Calculated properties

compound; system; theory; remark; result
pristine ruthenium (0001) substrate; "Cr atom (in C4CrO4; bonded to 4 C, and to 3 Ru of the surface) of reacted Cr(CO)6 (split into C4CrO4 (on Ru) and 2 × CO (on Ru)), adsorbate coverage of 0.99 per nm²"; RPBE ΔSCF on r2SCAN+rVV10 geometries; "its lab check passed, but had no case like this; its calibration, in a metal, may not carry over; other products may be lower; less sure for a transition metal in a compound"; Cr 2p3/2 core-level binding energy relative to EF (calibrated against one experimental peak) 573.74 eV
bare NiSi(010), in the setting Pnma, whose b is the shortest axis; "Cr atom (in C5CrO5; bonded to 5 C, and to Si and Ni of the surface) of reacted Cr(CO)6 (split into C5CrO5 (on Ni and Si) and CO (on Ni)), coverage 0.89 per nm²"; PBEsol ΔSCF on r2SCAN+rVV10 geometries; "its lab check passed, but had no case like this; the thin slab distorts; the surface is metastable, as it has a lower form; its calibration, in a metal, may not carry over; other products may be lower; less sure for a transition metal in a compound"; Cr 2p3/2 core-level binding energy relative to EF (calibrated against one experimental peak) 574.58 eV
p(2×2) asymmetric-dimer reconstruction of clean Si(100); Cr atom (bonded to 6 C) of intact adsorbed Cr(CO)6, adsorbate coverage of 0.85 per nm²; PBEsol ΔSCF on r2SCAN+rVV10 geometries; "its lab check passed, but had no case like this; its calibration, in a metal, may not carry over; less sure, as electrons probably drifted into a level that the hole pulls down; less sure for a transition metal in a compound"; Cr 2p3/2 XPS peak position on a binding-energy scale zeroed at the adsorbate-free surface's vacuum level and calibrated with one measured line 580.06 eV
clean NiAl(110); "Cr atom (in C5CrO5; bonded to 5 C and O) of reacted Cr(CO)6 (split into C5CrO5 (on Al and Ni) and CO (on Ni)), adsorbate coverage of 1.08 per nm²"; RPBE ΔSCF on r2SCAN+rVV10 geometries; "its lab check passed, but had no case like this; its calibration, in a metal, may not carry over; other products may be lower; less sure for a transition metal in a compound"; Cr 2p3/2 core-level binding energy relative to EF (calibrated against one experimental peak) 574.22 eV